Calculated properties

## tetragonal Ta₃Te₂ [I4/mmm], 2D slab, 2-layer stack
rev-vdW-DF2 results
remark: doubtful
electron work function: 3.72 eV

## triclinic In₅As₃PSb [P1]
r²SCAN results
atomic volume: 29.1 Å³/atom

## rhombohedral Sr₂TeBr₂ [R3̄m], 2D slab, 1 layer thick
rVV10 results
formation energy per atom: -2.09 eV/atom

## orthorhombic CaIn₂SnBi₂ [Pmc2₁]
GGA-PBEsol results
N(E) within ~0.4 eV of EF: 0.428 states/eV per atom

## cubic Ca₄Te₃Se [Pm3̄m], neutral V(Te) defect, 32-atom simulation cell
GW (G₀W₀@r²SCAN) results
calculated maximum gap around the Fermi energy: 1.585 eV
calculated energy gap between occupied and unoccupied states: 1.568 eV

## tetragonal SrIr₂Si₂ [I4/mmm], neutral V(Si) defect, 45-atom simulation cell
r²SCAN-L results
N(E) within ~0.4 eV of EF: 0.326 states/eV per atom

## tetragonal BaMnFeP₂ [I4̄m2], Cl(P) defect, substitution level 1/10
GGA-PBEsol results
unit-cell parameter a: 3.790 Å
c lattice constant: 12.07 Å
average distance from the dopant site to its 4 nearest neighbors: 2.160 Å
volume change per atom: -0.554 %

## monoclinic Ti₂RhSi₂ (001) surface [C2/m], 7.9 Å thick film
r²SCAN results
surface formation energy: 2.24 J/m^2

## tetragonal Sc₄AgZn (110) surface [P4/mmm], 9.2 Å thick film
mBEEF results
calculated electronic band gap: 0.00 eV

## cubic V₆PtNi [Pm3̄], neutral Ni(V) defect, 32-atom simulation cell
vdW-DF2 results
N(E) within ~0.4 eV of EF: 1.260 states/eV per atom

## Ba2MgAsSb [Cmc21], (100) surface, 9.5 Å film
SG4 results
EA: 2.64 eV

## tetragonal Sr₂Rh₄AgSb₃ [P4̄m2], Pd(Rh) defect (site 1 of 3), substitution level 1/16
BEEF-vdW results
N(E) within ~0.4 eV of EF: 0.662 states/eV per atom

## inverse Heusler Fe₂CoAl (110) surface, 4.0 Å thick film
HISS results
remark: doubtful: the cells may be in different spin or electronic states, so their differences needn't come from the stated change
electron work function: 4.35 eV

## hexagonal V₂GaC [P6₃/mmc], Bi(Ga) defect, substitution level 1/8
HSE results
N(E) within ~0.4 eV of EF: 0.413 states/eV per atom

## tetragonal ScAsTe (100) surface [P4/nmm], 5.8 Å thick film
LDA results
N(E) within ~0.2 eV of EF: 0.661 states/eV per atom

## hexagonal NaBeAs [P6₃/mmc]
r²SCAN results
calculated maximum gap around the Fermi energy: 1.660 eV
calculated energy gap between occupied and unoccupied states: 1.660 eV